Computed values

Task: estimate the r2SCAN result for tetragonal NiNb4Si [No. 124].
Answer: average partial charge on niobium by Bader partitioning 0.62 e, average partial charge on nickel by Bader partitioning -1.24 e and average partial charge on silicon by Bader partitioning -1.22 e

Task: estimate the r2SCAN+rVV10 result for tetragonal SmTl9Te6 [No. 87].
Answer: effective mass of conduction electrons within the a–b plane 0.28 mₑ and m_e* along c 0.15 mₑ

Q: What does r2SCAN+U give for monoclinic Cr2SrF6 [No. 12]?
A: The avg. Bader vol. (Sr) is 17.8 Å3, the avg. Bader vol. (Cr) is 10.9 Å3 and the avg. Bader vol. (F) is 16.4 Å3.

Task: estimate the r2SCAN result for hexagonal GaZn2La [No. 194].
Answer: optical absorption per unit volume of a small spherical particle in water between 400 and 700 nm 14 μm²/μm³ and optical absorption per unit volume of a small spherical particle in water between 700 and 1350 nm 3.1 μm²/μm³

Q: What does r2SCAN give for tetragonal Ga5Ir2Ba2 [No. 123]?
A: The volume per atom is 26 A^3/atom.

Task: estimate the r2SCAN result for hexagonal Zr4C3As [No. 194].
Answer: closest Zr–C contact distance 2.29 Å and closest Zr–As contact distance 2.76 Å

Q: What does r2SCAN give for monoclinic In5Co2Sc4 [No. 10]?
A: The In 5p orbital occupancy per atom is 2.3 and the centroid of the occupied In 5p PDOS (E_F = 0) is -2.68 eV.

Q: What does r2SCAN+U give for BaMoF5 [C2/c]?
A: The avg. Bader vol. (Ba) is 25.4 Å3, the avg. Bader vol. (Mo) is 13.3 Å3 and the avg. Bader vol. (F) is 17.2 Å3.

Q: What does r2SCAN+U+rVV10 give for K2VBr4 [Cmmm]?
A: The calculated electronic band gap is 2.9 eV.

Q: What does r2SCAN give for orthorhombic Au2Pd2La5 [No. 64]?
A: The density of electronic states at ε_F is 1.00 per eV per atom.

Task: estimate the r2SCAN result for tetragonal Cu2ScCa [No. 123].
Answer: density of electronic states at ε_F 0.78 per eV per atom

Task: estimate the r2SCAN+rVV10 result for hexagonal Bi2MnHo6 [No. 189].
Answer: formation energy from the elements -0.6 eV atom⁻¹